DFT results

We ran r2SCAN+D3(BJ) on a 2D form of Ti2Pt3S5Se5 [Cm] (layer number N = 1) and found that its mean distance to the nearest neighbour is 2.420 Å, its height between the outermost atoms is 3.358 Å, its lattice constant a is 3.563 Å and its lattice constant b is 15.18 Å. When the (0 0 1) face of YFeF6 [Fm-3m] (12.3 Å thin film) is calculated with DFT-HSE06, the mean distance to the nearest neighbour is 1.952 Å, the distance between the film's outermost nuclei is 12.02 Å and the shortest distance between two atoms is 1.784 Å. We ran DFT-r2SCAN on the (11-20) face of Zn2Al3 [P-3m1] (9.8 Å thin film) and found that its mean distance to the nearest neighbour is 2.707 Å, its distance between the film's outermost nuclei is 8.360 Å and its shortest distance between two atoms is 2.657 Å. We ran DFT-r2SCAN on the (1 0 0) face of Mg2Au3Ag4 [C2/m] (8.7 Å thin film) and found that its mean distance to the nearest neighbour is 2.791 Å, its distance between the film's outermost nuclei is 7.227 Å and its shortest distance between two atoms is 2.768 Å. When the (1 1 0) face of ZrTi2Mn [P4/mmm] (4.2 Å thin film) is calculated with DFT-r2SCAN, the mean distance to the nearest neighbour is 2.477 Å, the distance between the film's outermost nuclei is 2.072 Å and the shortest distance between two atoms is 2.315 Å. When the (11-20) face of LaSc2NO2 [P-3m1] (8.0 Å thin film) is calculated with DFT-r2SCAN, the mean distance to the nearest neighbour is 2.177 Å, the distance between the film's outermost nuclei is 7.168 Å and the shortest distance between two atoms is 2.023 Å. When the (1 1 0) face of Ti2V2GaS8 [Imm2] (4.8 Å thin film) is calculated with DFT-r2SCAN, the mean distance to the nearest neighbour is 2.283 Å, the distance between the film's outermost nuclei is 2.805 Å and the shortest distance between two atoms is 2.239 Å. When the (110) surface of NbW2Mo [Fm-3m] (6.7 Å film) is calculated with DFT-r2SCAN, the mean distance to the nearest neighbour is 2.701 Å, the distance between the film's outermost nuclei is 4.616 Å and the shortest distance between two atoms is 2.672 Å.